At the r2SCAN level, tetragonal B1 Cu3 Se4 (I-42m, tetragonal) shows a volume of 18.5 Å³/atom.